Computed values

When hematophanite-type Fe₃Pb₄O₈Br is calculated with r2SCAN+U, the mean Bader basin volume (Pb) is 21.1 Å³, the mean Bader basin volume (Fe) is 8.2 Å³, the mean Bader basin volume (O) is 12.6 Å³ and the mean Bader basin volume (Br) is 32.6 Å³.